Zn3Au2Y3 (#63)
functional: r2SCAN
real permittivity ε′ at 633 nm: -10
imaginary part of the dielectric function at 633 nm: 10

PtZr3C (#74)
functional: r2SCAN
real permittivity ε′ at 633 nm: 3.3
imaginary part of the dielectric function at 633 nm: 16

Ir3B2 (Fdd2)
functional: r2SCAN
real permittivity ε′ at 633 nm: -0.54
imaginary part of the dielectric function at 633 nm: 22

Ag4Zr (#87)
functional: r2SCAN
real permittivity ε′ at 633 nm: -4.8
imaginary part of the dielectric function at 633 nm: 20

Zr2P (#62)
functional: r2SCAN
real permittivity ε′ at 633 nm: 0.98
imaginary part of the dielectric function at 633 nm: 20

Ti6ON2 (P-31m)
functional: r2SCAN
real permittivity ε′ at 633 nm: 3.8
imaginary part of the dielectric function at 633 nm: 21

Sn3Pd (#64)
functional: r2SCAN
real permittivity ε′ at 633 nm: -14
imaginary part of the dielectric function at 633 nm: 35

PtCaBa3 (#221)
functional: r2SCAN
real permittivity ε′ at 633 nm: -6.4
imaginary part of the dielectric function at 633 nm: 6.3

InIr2Y3 (#123)
functional: r2SCAN
real permittivity ε′ at 633 nm: -3.1
imaginary part of the dielectric function at 633 nm: 14

CuIrSc2 (#123)
functional: r2SCAN
real permittivity ε′ at 633 nm: -3.1
imaginary part of the dielectric function at 633 nm: 10

La4SrSe5 (#12)
functional: r²SCAN+rVV10
real permittivity ε′ at 633 nm: 0.32
imaginary part of the dielectric function at 633 nm: 2.5

Mg10LaSr (#47)
functional: r2SCAN
real permittivity ε′ at 633 nm: -13
imaginary part of the dielectric function at 633 nm: 18

Al2Cu5Pt (#55)
functional: r2SCAN
real permittivity ε′ at 633 nm: -8.1
imaginary part of the dielectric function at 633 nm: 8.6

AgMg3S4 (Pm-3m)
functional: r2SCAN
real permittivity ε′ at 633 nm: 1.5
imaginary part of the dielectric function at 633 nm: 1.7

BiCa3P (#10)
functional: r²SCAN+rVV10
real permittivity ε′ at 633 nm: 14
imaginary part of the dielectric function at 633 nm: 5.9

Pb2LiSbSe4 (#74)
functional: r²SCAN+rVV10
real permittivity ε′ at 633 nm: 13
imaginary part of the dielectric function at 633 nm: 28